## silicon (Si) [Fd3̄m], ordered alloy with As on 1 of 16 Si sites, F4̄3m Si₁₅As cell, zero net charge, (111)[112̄] shear deformation with all other strains free to relax
r2SCAN results
minimum Si–Si distance at maximum stress among atoms that are neighbors in the unstrained crystal: 2.33 Å
longest Si–Si bond length at peak stress (bonds as defined in the unstrained crystal): 2.42 Å
d_min(Si–As) at peak stress (neighbor pairs of the unstrained lattice): 2.4 Å
length of the longest original Si–As bond at the stress maximum: 2.50 Å